crystal; symmetry; system; theory; remark; ¹³C Fermi contact term a [MHz]; axial component b of the carbon-13 hyperfine tensor (A∥ = a + 2b) [MHz]; Voronoi atomic spin population ρ [electrons]
4H-SiC; P63mc; N on C's site next to interstitial O, 4H polytype, charge 0, spin 1/2, on the quasi-cubic site of C, about Cs symmetry, nucleus: C with 4 Si at 1.88 to 1.91 Å, 3.51 Å from the atom with the most spin, mean of 2 alike; DD-PBE0 on HSE06 geometries; this charge is never the stable one; 19.2; 0.25; 0.004